Calculations on K2Li4BiSb in Pmm2 with BLYP yield a calculated band gap of 0.59 eV. With HSE06+D3, we obtain for TeS2 in R-3m, rhombohedral (-3% equibiaxial strain in (0001)) a calculated band gap of 1.05 eV. Calculations on Pb2O3 in P21/c, monoclinic (at 16 gigapascals) with r²SCAN50 yield a calculated band gap of 4.27 eV. With HSE12s, we obtain for AuAlO2 in P63/mmc, hexagonal (at the lattice parameters of AuRhO2) a calculated band gap of 1.99 eV. Calculations on La6Cu3Ni in Amm2 (-0.5% uniaxial strain along [010]) with vdW-DF3-opt2 yield a calculated band gap of 0.00 eV. Calculations on MoCuAl4 in R-3m, rhombohedral with HSE12 yield a calculated band gap of 0.00 eV. Calculations on rocksalt TlBr with WC+SOC yield a calculated band gap of 1.96 eV. Measurements on TlBr (CsCl type, Pm-3m) find a band gap of 2.68 eV (indirect). With LDA+SOC, we obtain for ordered Ba0.25Sr0.75O in Pm-3m, cubic (+2% equibiaxial strain in (001)) a calculated band gap of 1.94 eV. Calculations on CaS2 in Immm, orthorhombic (at the lattice parameters of BaS2) with HSE06 yield a calculated band gap of 1.83 eV. With HSE06, we obtain for Al4NP3 in Amm2 (+0.75% biaxial strain in the (001) plane) a calculated band gap of 0.33 eV. Calculations on Ca2In4SO7 in R3m with HSE06 yield a calculated band gap of 2.68 eV. Calculations on Zr3GeO8 in I-42m (+1.5% shear strain between [001] and [110]) with HISS yield a calculated band gap of 6.61 eV.